Compound; Space group; Functional; Result
ZnNiV; Pmmn; r2SCAN; "3d-projected electron count per V site in the occupied bands 4.0; centroid of the occupied V 3d PDOS (EF = 0) -2.14 eV; 3d-projected electron count per Ni site in the occupied bands 8.9; centroid of the occupied Ni 3d PDOS (EF = 0) -2.46 eV; 3d-projected electron count per Zn site in the occupied bands 10; centroid of the occupied Zn 3d PDOS (EF = 0) -7.82 eV"
Fe2Zr4Hf3; P-1; r2SCAN; "5d-projected electron count per Hf site in the occupied bands 3.1; centroid of the occupied Hf 5d PDOS (EF = 0) -1.72 eV; 4d-projected electron count per Zr site in the occupied bands 3.1; centroid of the occupied Zr 4d PDOS (EF = 0) -1.50 eV; 3d-projected electron count per Fe site in the occupied bands 6.9; centroid of the occupied Fe 3d PDOS (EF = 0) -1.91 eV"
SnGa2ZnBa; Imm2; r2SCAN; "4p-projected electron count per Ga site in the occupied bands 2.5; centroid of the occupied Ga 4p PDOS (EF = 0) -3.01 eV; 5s-projected electron count per Sn site in the occupied bands 1.5; centroid of the occupied Sn 5s PDOS (EF = 0) -7.38 eV; 5p-projected electron count per Sn site in the occupied bands 3.0; centroid of the occupied Sn 5p PDOS (EF = 0) -3.05 eV"
CuLaOS; P4/nmm; r2SCAN; "2p-projected electron count per O site in the occupied bands 4.6; centroid of the occupied O 2p PDOS (E_VBM = 0) -3.41 eV; 3p-projected electron count per S site in the occupied bands 4.9; centroid of the occupied S 3p PDOS (E_VBM = 0) -3.80 eV"
RuRbBrCl6; P1; r²SCAN+rVV10; "3p-projected electron count per Cl site in the occupied bands 5.3; centroid of the occupied Cl 3p PDOS (E_VBM = 0) -2.85 eV"
CuZr4P; P4/mcc; r2SCAN; "4d-projected electron count per Zr site in the occupied bands 3.1; centroid of the occupied Zr 4d PDOS (EF = 0) -1.58 eV; 3d-projected electron count per Cu site in the occupied bands 9.6; centroid of the occupied Cu 3d PDOS (EF = 0) -3.46 eV; 3p-projected electron count per P site in the occupied bands 3.6; centroid of the occupied P 3p PDOS (EF = 0) -4.25 eV"
CaPdPt2Si2; P-3m1; r2SCAN; "4d-projected electron count per Pd site in the occupied bands 9.3; centroid of the occupied Pd 4d PDOS (EF = 0) -3.57 eV; 5d-projected electron count per Pt site in the occupied bands 9.0; centroid of the occupied Pt 5d PDOS (EF = 0) -4.18 eV; 3p-projected electron count per Si site in the occupied bands 3.0; centroid of the occupied Si 3p PDOS (EF = 0) -4.11 eV"
DyLiO2; Pnma; r2SCAN; "5d-projected electron count per Dy site in the occupied bands 1.3; centroid of the occupied Dy 5d PDOS (E_VBM = 0) -1.88 eV; 2p-projected electron count per O site in the occupied bands 5.1; centroid of the occupied O 2p PDOS (E_VBM = 0) -1.24 eV"
AgPt4Pd2; C2/m; r2SCAN; "4d-projected electron count per Pd site in the occupied bands 9.3; centroid of the occupied Pd 4d PDOS (EF = 0) -2.54 eV; 5d-projected electron count per Pt site in the occupied bands 9.0; centroid of the occupied Pt 5d PDOS (EF = 0) -3.09 eV; 4d-projected electron count per Ag site in the occupied bands 9.8; centroid of the occupied Ag 4d PDOS (EF = 0) -4.31 eV"
MnInB2O6; P-1; r²SCAN+U; "3d-projected electron count per Mn site in the occupied bands 4.9; centroid of the occupied Mn 3d PDOS (E_VBM = 0) -3.61 eV; 5s-projected electron count per In site in the occupied bands 0.5; centroid of the occupied In 5s PDOS (E_VBM = 0) -6.24 eV; 5p-projected electron count per In site in the occupied bands 0.7; centroid of the occupied In 5p PDOS (E_VBM = 0) -4.72 eV"
NbS; I4_1md; r2SCAN; "4d-projected electron count per Nb site in the occupied bands 4.4; centroid of the occupied Nb 4d PDOS (EF = 0) -3.66 eV; 3p-projected electron count per S site in the occupied bands 4.3; centroid of the occupied S 3p PDOS (EF = 0) -6.36 eV"
Ti2Ni4Al3; P-3m1; r2SCAN; "3d-projected electron count per Ti site in the occupied bands 2.9; centroid of the occupied Ti 3d PDOS (EF = 0) -2.49 eV; 3d-projected electron count per Ni site in the occupied bands 8.9; centroid of the occupied Ni 3d PDOS (EF = 0) -2.43 eV; 3p-projected electron count per Al site in the occupied bands 2.6; centroid of the occupied Al 3p PDOS (EF = 0) -3.88 eV"
C4H5EuN2O7S; P2_1/c; r²SCAN+rVV10; "3p-projected electron count per S site in the occupied bands 1.2; centroid of the occupied S 3p PDOS (EF = 0) -6.83 eV"
La3NiWO6S3; P63/m; r2SCAN; "5d-projected electron count per W site in the occupied bands 3.0; centroid of the occupied W 5d PDOS (EF = 0) -6.01 eV; 2p-projected electron count per O site in the occupied bands 4.8; centroid of the occupied O 2p PDOS (EF = 0) -3.92 eV; 3p-projected electron count per S site in the occupied bands 4.6; centroid of the occupied S 3p PDOS (EF = 0) -2.83 eV"
WMo2MnB4; Amm2; r2SCAN; "5d-projected electron count per W site in the occupied bands 4.8; centroid of the occupied W 5d PDOS (EF = 0) -4.31 eV; 4d-projected electron count per Mo site in the occupied bands 5.2; centroid of the occupied Mo 4d PDOS (EF = 0) -3.83 eV; 3d-projected electron count per Mn site in the occupied bands 5.7; centroid of the occupied Mn 3d PDOS (EF = 0) -2.93 eV"
InAu2Sr8; C2/m; r2SCAN; "5d-projected electron count per Au site in the occupied bands 9.9; centroid of the occupied Au 5d PDOS (EF = 0) -4.67 eV; 5s-projected electron count per In site in the occupied bands 1.7; centroid of the occupied In 5s PDOS (EF = 0) -4.91 eV; 5p-projected electron count per In site in the occupied bands 3.7; centroid of the occupied In 5p PDOS (EF = 0) -0.92 eV"